Calculated properties

Calculations on Y3Sb2Se (space group P-3m1) with r2SCAN+rVV10 yield an Y-4d N(E_F) per eV per Y atom of 0.44, a Sb-5s N(E_F) per eV per Sb atom of 0.003, a Sb-5p N(E_F) per eV per Sb atom of 0.087 and a Se-4p N(E_F) per eV per Se atom of 0.051.
Calculations on RhP3O9 (space group P-1) with DFT-r2SCAN yield a K/G of 0.82, a longitudinal sound velocity of 4.73 km s⁻¹, a transverse sound velocity of 3.22 km s⁻¹, a Debye sound velocity v_D of 3.51 km s⁻¹, a Debye temp. of 436 K and an amorphous limit of the lattice thermal conductivity of 1.1 W/(m·K).
Calculations on BaZn11 (space group I41/amd) with DFT-r2SCAN yield an absorptive part of the interband relative permittivity at 3 eV of 14 and an absorptive part of the interband relative permittivity at 5 eV of 3.3.
With r2SCAN shifted to the HSE06 gap, we obtain for Ag2S2O7 (space group C2/m) an E_onset (direct absorption, α = 1/μm) of 5.19 eV, a theoretical absorption onset energy minus bandgap of 1.12 eV, an E_onset (direct absorption, α = 10/μm) of 6.35 eV, a direct optical absorption coefficient α at λ = 589 nm of 0.00 per μm and a maximum theoretical PV efficiency for a 0.5-micrometer-thick absorber (direct absorption only) of 0.0 %.